First-principles data

| Formula | Case | Theory | Remark | E_th (thermochemical, 0 K) [eV] |
|---|---|---|---|---|
| gas-phase dissociative ionization e⁻ + HMe-amd → CH3NC(CH3)NH⁺ (rearranged) + CH3 + 2 e⁻ | parent molecule: N,N'-dimethylacetamidine | r2SCAN-D4//ωB97X-D3(BJ) | - | 9.46 |
| gas-phase dissociative electron attachment e⁻ + Mn(MeCp)(CO)2 → Mn(CO)2⁻ + MeCp | - | r2SCAN-D4//ωB97X-D3(BJ) | not checked against measurements; a ground state's spin is unsure | 2.79 |
| gas-phase dissociative electron attachment e⁻ + SiMe2(OSiMe3) → SiMe(OSiMe3)⁻ + CH3 | - | B2GP-PLYP-D3(BJ)//ωB97X-D3(BJ) | not checked against measurements | 2.13 |
| gas-phase dissociative electron attachment e⁻ + AlMe3(NH3) → AlMe2(NH3) + CH3⁻ | - | ωB97M-V//ωB97X-D3(BJ) | not checked against measurements | 3.75 |
| gas-phase ion-pair formation e⁻ + Hf(EtCp)(NMe2)3 → Hf(NMe2)3⁺ + EtCp⁻ + e⁻ | - | r2SCAN-D4//ωB97X-D3(BJ) | not checked against measurements | 7.72 |
| gas-phase electron-impact dissociative ionization Hf(NH3) + e⁻ → Hf⁺ + NH3 + 2e⁻ | - | CCSD(T)//ωB97X-D3(BJ) | not checked against measurements; an atom's spin-orbit lowering may be too small | 7.00 |
| gas-phase dissociative ionization e⁻ + AlMe2(SMe) → AlMe(SMe)⁺ + CH3 + 2 e⁻ | - | ωB97M-V//ωB97X-D3(BJ) | not checked against measurements | 9.96 |
| dissociative attachment process e + WFCl2 → Cl⁻ + WFCl in the gas phase | - | r2SCAN-D4//ωB97X-D3(BJ) | not checked against measurements; includes a large, rough spin-orbit shift; a ground state's spin is unsure | 1.13 |
| gas-phase dissociative electron attachment e⁻ + MoO2Cl2(SMe2) → MoOCl2(SMe2)⁻ + O | - | B2GP-PLYP-D3(BJ)//ωB97X-D3(BJ) | not checked against measurements | 4.36 |
| the gas-phase dissociative ionization e⁻ + RuF(OH) → RuF + OH⁺ + 2 e⁻ | - | ωB97M-V//ωB97X-D3(BJ) | not checked against measurements | 16.91 |
| reaction PtBr(CO)2(g) + e⁻ → Pt(CO)2⁻(g) + Br(g) | - | CCSD(T)//ωB97X-D3(BJ) | not checked against measurements | 0.66 |
| dissociative ionization of gas-phase CH2FCH=CH2 by electron impact to give H⁺ + CH2FCCH2 + 2e⁻ | parent molecule: 3-fluoropropene | r2SCAN-D4//ωB97X-D3(BJ) | - | 17.99 |
| reaction MoFCl4(g) + e⁻ → MoCl4⁻(g) + F(g) | - | PBE0-D3(BJ)//ωB97X-D3(BJ) | not checked against measurements | 0.54 |
| gas-phase ion-pair formation e⁻ + AlMe2(GeH3) → AlMe(GeH3)⁺ + CH3⁻ + e⁻ | - | B2GP-PLYP-D3(BJ)//ωB97X-D3(BJ) | not checked against measurements | 9.59 |
| gas-phase ion-pair formation e⁻ + ZrCpCl2 → ZrCl2⁺ + Cp⁻ + e⁻ | - | ωB97M-V//ωB97X-D3(BJ) | not checked against measurements | 10.22 |
| gas-phase dissociative ionization e⁻ + TiCl3(NHMe) → TiCl3⁺ + NHMe + 2 e⁻ | - | CCSD(T)//ωB97X-D3(BJ) | not checked against measurements; some of this molecule's thresholds have a large triples correction | 12.35 |
| gas-phase dissociative ionization e⁻ + AlCl(NMe2) → AlCl + NMe2⁺ + 2 e⁻ | - | CCSD(T)//ωB97X-D3(BJ) | not checked against measurements; a ground state's spin is unsure; the ion is taken intact, though it has a lower isomer | 10.87 |
| the gas-phase dissociative ionization e⁻ + ScOBr → ScBr + O⁺ + 2 e⁻ | - | PBE0-D3(BJ)//ωB97X-D3(BJ) | not checked against measurements; a ground state's spin is unsure | 20.75 |
| gas-phase reaction e + PH2F → PHF + H⁺ + 2e | - | r2SCAN-D4//ωB97X-D3(BJ) | not checked against measurements | 16.78 |
| the gas-phase dissociative ionization e⁻ + Ni(CO)3(py) → Ni(CO)3⁺ + pyridine + 2 e⁻ | py: pyridine | ωB97M-V//ωB97X-D3(BJ) | not checked against measurements; far from the other functionals; the double hybrid and the other functionals disagree | 8.22 |
| dissociative ionization channel e⁻ + P(SiH3)2 → P(SiH3)⁺ + SiH3 + 2e⁻ (gas phase, rearranged cation) | - | r2SCAN-D4//ωB97X-D3(BJ) | not checked against measurements | 10.90 |
| gas-phase dissociative electron attachment e⁻ + P2 → P⁻ + P | parent molecule: diphosphorus | ωB97M-V//ωB97X-D3(BJ) | not checked against measurements | 4.32 |
| gas-phase dissociative electron attachment e⁻ + SiH2(NEt2)2 → SiH2(NEt2) + NEt2⁻ | - | PBE0-D3(BJ)//ωB97X-D3(BJ) | not checked against measurements | 3.14 |
| electron-induced heterolytic dissociation ScCl3(CO) → ScCl3⁻ + CO⁺ in the gas phase | - | CCSD(T)//ωB97X-D3(BJ) | not checked against measurements | 12.98 |
| gas-phase ion-pair formation e⁻ + RhCp(C2Me2)(CO) → RhCp(CO)⁻ + MeC≡CMe⁺ + e⁻ | C2Me2: 2-butyne | B2GP-PLYP-D3(BJ)//ωB97X-D3(BJ) | not checked against measurements | 9.79 |
| gas-phase dissociative electron attachment e⁻ + MoCl3(NCMe) → MoCl3⁻ + MeCN | NCMe: acetonitrile | ωB97M-V//ωB97X-D3(BJ) | not checked against measurements | -1.75 |
| electron-induced heterolytic cleavage CHF2CF2CH2F → CHF2CF2CH2⁺ + F⁻ with isomerization of the cation in the gas phase | parent molecule: 1,1,2,2,3-pentafluoropropane | r2SCAN-D4//ωB97X-D3(BJ) | not checked against measurements | 9.15 |
| the gas-phase dissociative ionization e⁻ + GaMe(NEt2) → GaMe⁺ + NEt2 + 2 e⁻ | - | r2SCAN-D4//ωB97X-D3(BJ) | not checked against measurements | 9.27 |
| electron-impact cracking of VOCl gas to VCl⁺ + O + 2e⁻ | - | CCSD(T)//ωB97X-D3(BJ) | not checked against measurements; some of this molecule's thresholds have a large triples correction | 14.15 |
| the gas-phase dissociative ionization e⁻ + SiF4(py) → SiF3(py)⁺ + F + 2 e⁻ | py: pyridine | r2SCAN-D4//ωB97X-D3(BJ) | not checked against measurements | 11.47 |
| the gas-phase ion-pair formation e⁻ + SnF4(C2H4) → SnF3(C2H4)⁺ + F⁻ + e⁻ | - | ωB97M-V//ωB97X-D3(BJ) | not checked against measurements | 9.32 |
| the gas-phase dissociative electron attachment e⁻ + GeMe3(SiMe3) → GeMe3⁻ + SiMe3 | - | r2SCAN-D4//ωB97X-D3(BJ) | not checked against measurements | 1.89 |